r2SCAN predicts that a Zn atom (bonded to 4 O; 3.42 Å from the defect) at an O vacancy (charge 0; the missing O was bonded to 2 In and 1 Ga; nearest metals In at 1.7 Å, Ga at 1.7 Å, In at 1.8 Å, Zn at 3.4 Å and In at 3.8 Å) in a-InGaZnO₄ at a low density of 4.75 g/cm³ (remark: not checked against measurements; a learned potential made the glass; with the core hole its sign may differ) has an initial-state Zn 1s binding-energy shift (relative to its element's mean in the defect-free film) of -0.14 eV and an initial-state Zn 1s binding-energy shift (relative to the same atom without the defect) of 0.02 eV.